O2(ads) on PhEt/Ru(0001) (PhEt coverage 1.3 nm⁻²), 1.59 nm² cell, PhEt: ethylbenzene by rev-vdW-DF2 (remark: an adsorbed state may be short-lived) -> shortest O-Ru distance (adsorbate O, surface Ru) 1.98 angstrom, intramolecular O–O bond length of the adsorbed species 1.47 angstrom